First-principles data

1. gas-phase dissociation SiH3CH2SiH2Me⁺ → SiH3CH2SiH2⁺ (rearranged) + CH3, parent molecule: 1,3-disilabutane: ωB97M-V//ωB97X-D3(BJ) (remark: not checked against measurements) dissociation energy at 0 K 0.75 eV